Simulation summary

## RbMgTiF6 (Imma, orthorhombic)
r2SCAN+U results
me*[010]: 3.5 m0

## YMg2Ir (Pnma, orthorhombic)
r2SCAN results
Y 4d contribution to N(EF) in states per eV per Y atom: 0.93
Ir 5d contribution to N(EF) in states per eV per Ir atom: 0.45

## PdPt14Zn (Amm2, orthorhombic)
r2SCAN results
mean Pd Bader volume: 14.1 Å³
mean Pt Bader volume: 15.6 Å³
mean Zn Bader volume: 10.0 Å³

## C12H16CoN2O6 (C2/c, monoclinic)
r2SCAN+rVV10 results
E_hull: 160 meV/atom
cohesive energy: 4.79 eV per atom
calculated density: 1.71 g/cm3